Computed values

## Hf2Ta2AlC3 in P63/mmc
PET-OMAD-S (machine-learned potential) results
second-order elastic constant C44: 161.6 GPa
Voigt-Reuss-Hill Poisson ratio ν_VRH: 0.221

## tetragonal Ca2LaCu in P4mm
PET-MAD-S 1.6 (machine-learned potential) results
second-order elastic constant C44: 16.14 GPa
Voigt-Reuss-Hill Poisson ratio ν_VRH: 0.270
v_L (polycrystal): 3.572 km/s
shear sound speed (polycrystalline): 2.005 km/s
Debye temperature derived from elastic moduli: 209.7 K

## rhombohedral Ga5N2PAs2 in R3m
PBEsol results
second-order elastic constant C44: 44.02 GPa
Voigt-Reuss-Hill Poisson ratio ν_VRH: 0.297
empirically predicted hardness H_V: 6.563 GPa
v_L (polycrystal): 5.312 km/s
shear sound speed (polycrystalline): 2.855 km/s
Debye temperature derived from elastic moduli: 366.5 K

## MgY3Ir2 in P4/mmm
PET-MAD-S 1.6 (machine-learned potential) results
second-order elastic constant C44: 44.40 GPa
Voigt-Reuss-Hill Poisson ratio ν_VRH: 0.285
v_L (polycrystal): 3.686 km/s
shear sound speed (polycrystalline): 2.022 km/s
Debye temperature derived from elastic moduli: 237.3 K

## MgCd2STe2 in P3m1
PET-MAD-S 1.6+D3(BJ) (machine-learned potential) results
second-order elastic constant C44: 11.92 GPa
Voigt-Reuss-Hill Poisson ratio ν_VRH: 0.352
v_L (polycrystal): 3.606 km/s
shear sound speed (polycrystalline): 1.722 km/s
Debye temperature derived from elastic moduli: 184.3 K

## tetragonal Cu4PtAg4 in I4/mmm
MACE-MPA-0 (machine-learned potential) results
second-order elastic constant C44: 57.07 GPa
highest phonon frequency at q = 0 for the cell used in the calculation: 173.7 cm-1
Voigt-Reuss-Hill Poisson ratio ν_VRH: 0.359
v_L (polycrystal): 3.756 km/s
shear sound speed (polycrystalline): 1.760 km/s
Debye temperature derived from elastic moduli: 238.1 K

## VGeO4 in I41md
PBEsol results
second-order elastic constant C44: 138.5 GPa
highest phonon frequency at q = 0 for the cell used in the calculation: 768.0 cm-1
max. atomic spin moment m_s: 0.842 Bohr magnetons
Voigt-Reuss-Hill Poisson ratio ν_VRH: 0.290
v_L (polycrystal): 8.526 km/s
shear sound speed (polycrystalline): 4.638 km/s

## tetragonal AgIn5Se8 in P-42m
PBEsol results
second-order elastic constant C44: 18.37 GPa
Voigt-Reuss-Hill Poisson ratio ν_VRH: 0.289
v_L (polycrystal): 3.002 km/s
shear sound speed (polycrystalline): 1.634 km/s
Debye temperature derived from elastic moduli: 179.4 K

## tetragonal CaIrPtSi2 in P4/nmm
PET-OMAD-S (machine-learned potential) results
second-order elastic constant C44: 53.97 GPa
Voigt-Reuss-Hill Poisson ratio ν_VRH: 0.326
v_L (polycrystal): 4.817 km/s
shear sound speed (polycrystalline): 2.449 km/s
Debye temperature derived from elastic moduli: 319.6 K

## rhombohedral MgSnGe2O6 in R3
vdW-DF2 results
second-order elastic constant C44: 15.78 GPa
Voigt-Reuss-Hill Poisson ratio ν_VRH: 0.222

## tetragonal Ta4NbIr5 in P4/mmm
PET-OMat-S (machine-learned potential) results
second-order elastic constant C44: 117.1 GPa
Voigt-Reuss-Hill Poisson ratio ν_VRH: 0.332
v_L (polycrystal): 4.598 km/s
shear sound speed (polycrystalline): 2.307 km/s
Debye temperature derived from elastic moduli: 304.8 K

## Zr4InGeN2 in P-6m2
MACE-MPA-0 (machine-learned potential) results
second-order elastic constant C44: 79.69 GPa
Voigt-Reuss-Hill Poisson ratio ν_VRH: 0.299
v_L (polycrystal): 5.724 km/s
shear sound speed (polycrystalline): 3.068 km/s
Debye temperature derived from elastic moduli: 398.8 K

## hexagonal YMnC2 in P6_3/mmc
PET-OMat-S (machine-learned potential) results
second-order elastic constant C44: 133.9 GPa
Voigt-Reuss-Hill Poisson ratio ν_VRH: 0.173
v_L (polycrystal): 6.657 km/s
shear sound speed (polycrystalline): 4.184 km/s
Debye temperature derived from elastic moduli: 604.0 K

## tetragonal LaYSb in P4/nmm
SevenNet-l3i5 (machine-learned potential) results
second-order elastic constant C44: 10.68 GPa
Voigt-Reuss-Hill Poisson ratio ν_VRH: 0.373
v_L (polycrystal): 3.603 km/s
shear sound speed (polycrystalline): 1.623 km/s
Debye temperature derived from elastic moduli: 173.5 K

## hexagonal IrZnGa in P-62m
PET-OMAD-S (machine-learned potential) results
second-order elastic constant C44: 51.74 GPa
Voigt-Reuss-Hill Poisson ratio ν_VRH: 0.383
v_L (polycrystal): 4.199 km/s
shear sound speed (polycrystalline): 1.828 km/s
Debye temperature derived from elastic moduli: 252.9 K

## rhombohedral MgSc2Au4In in R-3m
PET-OMAD-S (machine-learned potential) results
second-order elastic constant C44: 30.60 GPa
Voigt-Reuss-Hill Poisson ratio ν_VRH: 0.352
v_L (polycrystal): 3.627 km/s
shear sound speed (polycrystalline): 1.734 km/s
Debye temperature derived from elastic moduli: 220.4 K

## tetragonal SrCo4Ge6 in I-42m
SevenNet-0 (machine-learned potential) results
second-order elastic constant C44: 33.70 GPa
Voigt-Reuss-Hill Poisson ratio ν_VRH: 0.375
v_L (polycrystal): 4.536 km/s
shear sound speed (polycrystalline): 2.029 km/s
Debye temperature derived from elastic moduli: 270.4 K

## Mg4RhNi in I422
MACE-MPA-0 (machine-learned potential) results
second-order elastic constant C44: 28.43 GPa
Voigt-Reuss-Hill Poisson ratio ν_VRH: 0.298
v_L (polycrystal): 4.884 km/s
shear sound speed (polycrystalline): 2.619 km/s
Debye temperature derived from elastic moduli: 331.5 K

## tetragonal LiCuGa2Se4 in I-42m
PET-MAD-S 1.6 (machine-learned potential) results
second-order elastic constant C44: 30.81 GPa
highest phonon frequency at q = 0 for the cell used in the calculation: 374.4 cm-1
Voigt-Reuss-Hill Poisson ratio ν_VRH: 0.296
v_L (polycrystal): 4.158 km/s
shear sound speed (polycrystalline): 2.237 km/s
Debye temperature derived from elastic moduli: 263.8 K

## Co8Si in I4/mmm
SevenNet-0 (machine-learned potential) results
second-order elastic constant C44: 104.7 GPa
Voigt-Reuss-Hill Poisson ratio ν_VRH: 0.358
v_L (polycrystal): 5.938 km/s
shear sound speed (polycrystalline): 2.792 km/s
Debye temperature derived from elastic moduli: 422.7 K

## hexagonal Hf4C2SbAs in P-6m2
PET-MAD-S 1.6 (machine-learned potential) results
second-order elastic constant C44: 129.1 GPa
Voigt-Reuss-Hill Poisson ratio ν_VRH: 0.229
v_L (polycrystal): 4.904 km/s
shear sound speed (polycrystalline): 2.909 km/s
Debye temperature derived from elastic moduli: 377.2 K

## Y5RuIr4 in P4/mmm
MACE-MPA-0 (machine-learned potential) results
second-order elastic constant C44: 51.30 GPa
Voigt-Reuss-Hill Poisson ratio ν_VRH: 0.343
v_L (polycrystal): 4.167 km/s
shear sound speed (polycrystalline): 2.036 km/s
Debye temperature derived from elastic moduli: 249.8 K

## rhombohedral V2WMo2 in R-3m
MACE-MPA-0 (machine-learned potential) results
second-order elastic constant C44: 119.5 GPa
Voigt-Reuss-Hill Poisson ratio ν_VRH: 0.351
v_L (polycrystal): 6.182 km/s
shear sound speed (polycrystalline): 2.962 km/s
Debye temperature derived from elastic moduli: 402.8 K

## trigonal NbWSi2C4 in P3m1
PET-OMat-S (machine-learned potential) results
second-order elastic constant C44: 55.46 GPa
Voigt-Reuss-Hill Poisson ratio ν_VRH: 0.319